Computed values

AM05 gives CaRbCsH4 in #63 a shear modulus (Hill average) of 11.85 GPa, a Young's modulus (Hill average) of 28.48 GPa, a Poisson's ratio (Hill average) of 0.202, a longitudinal speed of sound in a polycrystal of 3.383 km/s and a transverse speed of sound in a polycrystal of 2.067 km/s.
rSCAN predicts that PtSn2Se6 in #12 (+2% (001) biaxial strain) has a theoretical smallest direct gap of 1.090 eV.
sX-LDA predicts that ZnPb2Ge2O7 in #113 has a theoretical smallest direct gap of 3.284 eV.
SevenNet-0 (machine-learned potential) predicts that Sn2GePb in #122 has a formation energy of 0.12 eV/atom.
MACE-MPA-0 (machine-learned potential) gives Co9Zr2Hf in #166 (-1% (0001) biaxial strain) an energy relative to the unstrained cell of 2.538 meV/atom and a mean in-plane stress, positive in tension of -3.124 GPa.
rev-vdW-DF2 gives AgTi in #123 (remark: doubtful: it includes the strain energy of another functional's geometry) an energy relative to the R-3m order of -64.54 meV/atom.
PBEsol gives Ruddlesden–Popper Ru2Sr3O7 in #139 a net magnetic moment of 0.29 μB/atom.
r²SCAN predicts that Pd8Fe in #139 has a volume of 14.7 Å³/atom.